[PBEsol] β-trigermanium tetranitride (space group P6_3/m, no. 176), starting from the P63 structure (remark: doubtful: it includes the strain energy of another functional's geometry): enthalpy of formation = -0.2 eV per atom; vs lab value: Ge3N4 (phase not stated): formation enthalpy = -61.9 kJ/mol (298 K)
[PBEsol] HfZr2S6 (space group P-3m1, no. 164): enthalpy of formation = -1.4 eV per atom
[PBE] Al3AsSb2 (space group I-4m2, no. 119) (remark: doubtful: it includes the strain energy of another functional's geometry): enthalpy of formation = -0.3 eV per atom
[PBE] pyrochlore silver tantalate (space group Fd-3m, no. 227): enthalpy of formation = -2.0 eV per atom
[PBEsol] Li7Mn4RhO12 (space group C2, no. 5): enthalpy of formation = -1.9 eV per atom
[LDA] CdHgSSe (space group R3m, no. 160): enthalpy of formation = -0.5 eV per atom
[optB88-vdW] MoIr (space group P-3m1, no. 164) (remark: doubtful: it includes the strain energy of another functional's geometry): enthalpy of formation = 0.1 eV per atom
[r²SCAN+rVV10] WReS2Te2 (space group Pm, no. 6) (remark: doubtful: it includes the strain energy of another functional's geometry): enthalpy of formation = -0.3 eV per atom
[SevenNet-l3i5+D3(BJ) (machine-learned potential)] ordered In0.5Ga1.5O3 (space group R3, no. 146): enthalpy of formation = -1.8 eV per atom
[rev-vdW-DF2] Ga2PCl (space group P3m1, no. 156): enthalpy of formation = -0.3 eV per atom
[PBE+D3(BJ)] Ta2SnS6 (space group C2/m): enthalpy of formation = -0.9 eV per atom
[SCAN] Pb3C2Ge (space group P3m1) (remark: doubtful: it includes the strain energy of another functional's geometry): enthalpy of formation = 1.2 eV per atom
[PBE] CaBe2Ge2-type SrPt2As2 (remark: doubtful: it includes the strain energy of another functional's geometry): enthalpy of formation = -0.7 eV per atom
[PBEsol] SrIn2Al2 (space group Imm2): enthalpy of formation = -0.2 eV per atom
[MACE-MPA-0 (machine-learned potential)] HfZr4Se10 (space group R-3m): enthalpy of formation = -1.0 eV per atom
[MACE-MPA-0 (machine-learned potential)] ZrNb3O8 (space group C222, no. 21): enthalpy of formation = -2.8 eV per atom